{"formula": "non-crystalline In-Zn oxide of metal composition In:Zn = 2:1", "case": "Zn atom (bonded to 4 O; 3.74 Å from the defect) at an O vacancy holding two H (charge 0; as two H on metals; the missing O was bonded to 1 In and 2 Zn; nearest metals Zn at 2.0 Å, In at 2.1 Å, Zn at 2.3 Å, In at 3.4 Å and In at 3.4 Å)", "xc": "LAK on r2SCAN geometries", "remark": "such values missed their lab check; a learned potential made the glass", "quadrupole coupling C_Q of ⁶⁷Zn [MHz]": 14.1}
{"formula": "non-crystalline In-Zn oxide of metal composition In:Zn = 1:2", "case": "Zn atom (bonded to 4 O at 1.91 to 2.03 Å), quenched sample no. 3, free of defects", "xc": "HSE06 on r2SCAN geometries", "remark": "such values missed their lab check; a learned potential made the glass", "quadrupole coupling C_Q of ⁶⁷Zn [MHz]": 20.3}
{"formula": "amorphous In-Ga-Zn oxide (In:Ga:Zn = 2:1:3)", "case": "Zn atom (bonded to 4 O at 1.96 to 2.06 Å), defect-free, quenched sample 3", "xc": "r2SCAN", "remark": "such values missed their lab check; a learned potential made the glass", "quadrupole coupling C_Q of ⁶⁷Zn [MHz]": -16.7, "field-gradient asymmetry η": 0.57}
{"formula": "non-crystalline In-Zn oxide of metal composition In:Zn = 1:5", "case": "Zn atom (bonded to 4 O; 3.79 Å from the defect) at interstitial H (charge -1; as a hydroxyl; nearest metals Zn at 2.0 Å, Zn at 2.3 Å, Zn at 2.5 Å, Zn at 2.5 Å and Zn at 2.8 Å)", "xc": "HSE06 on r2SCAN geometries", "remark": "such values missed their lab check; a learned potential made the glass; it may ionize in a larger cell; metals trap two of the electrons, and in HSE06 such forms are almost never as stable as charge +1", "quadrupole coupling C_Q of ⁶⁷Zn [MHz]": 24.3}
{"formula": "non-crystalline In-Zn oxide of metal composition In:Zn = 1:1", "case": "Zn atom (bonded to 4 O at 1.91 to 2.21 Å), quenched sample no. 5, free of defects", "xc": "HSE06 on r2SCAN geometries", "remark": "such values missed their lab check; a learned potential made the glass", "quadrupole coupling C_Q of ⁶⁷Zn [MHz]": 36.8}
{"formula": "non-crystalline Ga-Zn oxide of metal composition Ga:Zn = 1:1", "case": "Zn atom (bonded to 5 O at 1.89 to 2.47 Å), quenched sample no. 8, free of defects", "xc": "HSE06 on r2SCAN geometries", "remark": "such values missed their lab check; a learned potential made the glass; the sign means little, as η is near 1", "quadrupole coupling C_Q of ⁶⁷Zn [MHz]": -18.9}
{"formula": "non-crystalline Ga-Zn oxide of metal composition Ga:Zn = 1:5", "case": "Zn atom (neighbours O at 1.90, 2.01 and 2.17 Å; H at 1.63 Å; nearest metal Zn at 2.62 Å; 1.63 Å from the defect) at an O vacancy holding two H (charge 0; as two H on metals; the missing O was bonded to 1 Ga and 3 Zn; nearest metals Ga at 1.6 Å, Zn at 2.1 Å, Zn at 2.2 Å, Zn at 3.0 Å and Zn at 3.5 Å)", "xc": "LAK on r2SCAN geometries", "remark": "such values missed their lab check; a learned potential made the glass; includes a lasting rearrangement of the glass", "quadrupole coupling C_Q of ⁶⁷Zn [MHz]": 39.9, "field-gradient asymmetry η": 0.71}
{"formula": "amorphous Ga-Zn oxide (Ga:Zn = 1:2)", "case": "Zn atom (bonded to 4 O; 3.29 Å from the defect) at interstitial H (charge -1; as a hydroxyl; nearest metals Zn at 2.4 Å, Zn at 2.4 Å, Ga at 2.5 Å, Zn at 2.9 Å and Zn at 3.1 Å)", "xc": "r2SCAN", "remark": "such values missed their lab check; a learned potential made the glass; metals trap two of the electrons, and in HSE06 such forms are almost never as stable as charge +1; includes a lasting rearrangement of the glass", "quadrupole coupling C_Q of ⁶⁷Zn [MHz]": 18.4, "field-gradient asymmetry η": 0.12}
{"formula": "amorphous InGaZnO4 of low density (4.75 g/cm³)", "case": "Zn atom (neighbours O at 1.96, 1.96 and 2.15 Å; H at 1.73 Å; nearest metal Zn at 2.63 Å; 1.73 Å from the defect) at an O vacancy with one H 4.3 Å away (charge +1; as H on metal; the missing O was bonded to 2 In and 1 Ga; the metals nearest to the vacant site are Ga at 1.9 Å, In at 2.4 Å, In at 2.9 Å, Zn at 3.3 Å and Zn at 4.0 Å)", "xc": "r2SCAN", "remark": "such values missed their lab check; a learned potential made the glass", "quadrupole coupling C_Q of ⁶⁷Zn [MHz]": 20.5, "field-gradient asymmetry η": 0.76}
{"formula": "amorphous phase of In-Ga-Zn-O with 1:1:2 cation stoichiometry", "case": "Zn atom (bonded to 4 O; to 5 O without the defect; 2.70 Å from the defect) at an O vacancy holding one H (charge +1; as H on metal; the missing O was bonded to 2 In and 2 Zn; nearest metals Zn at 1.7 Å, In at 2.2 Å, In at 2.5 Å, Zn at 2.7 Å and Ga at 3.2 Å)", "xc": "r2SCAN", "remark": "such values missed their lab check; a learned potential made the glass", "quadrupole coupling C_Q of ⁶⁷Zn [MHz]": 19.5, "field-gradient asymmetry η": 0.61}
{"formula": "amorphous In-Ga-Zn oxide (In:Ga:Zn = 1:3:6)", "case": "Zn atom (neighbours O at 1.96, 1.98, 2.07 and 2.24 Å; H at 1.68 Å; nearest metal Zn at 2.74 Å; 1.68 Å from the defect) at two interstitial H from a split H2 (charge 0; as one H on metal and a hydroxyl; the metals nearest to either H are Zn at 1.7 Å, Zn at 1.8 Å, Ga at 2.3 Å, Zn at 2.5 Å and In at 2.7 Å)", "xc": "HSE06 on r2SCAN geometries", "remark": "such values missed their lab check; a learned potential made the glass", "quadrupole coupling C_Q of ⁶⁷Zn [MHz]": 12.4, "field-gradient asymmetry η": 0.82}
{"formula": "amorphous phase of In-Ga-Zn-O with 3:1:1 cation stoichiometry", "case": "Zn atom (bonded to 3 O; 3.54 Å from the defect) at an O vacancy (charge 0; the missing O was bonded to 2 In and 2 Zn; nearest metals Zn at 1.5 Å, In at 1.9 Å, In at 2.3 Å, Zn at 2.3 Å and Zn at 3.5 Å)", "xc": "LAK on r2SCAN geometries", "remark": "such values missed their lab check; a learned potential made the glass; it may ionize in a larger cell", "quadrupole coupling C_Q of ⁶⁷Zn [MHz]": 49.5}
{"formula": "non-crystalline In-Zn oxide of metal composition In:Zn = 1:3", "case": "Zn atom (bonded to 4 O at 1.92 to 2.01 Å), quenched sample no. 7, free of defects", "xc": "HSE06 on r2SCAN geometries", "remark": "such values missed their lab check; a learned potential made the glass", "quadrupole coupling C_Q of ⁶⁷Zn [MHz]": 14.8}